Computed values

Task: estimate the hybrid DFT (HSE06) result for Hf2SnO5 (C2/c).
Answer: computed E_gap 3.38 eV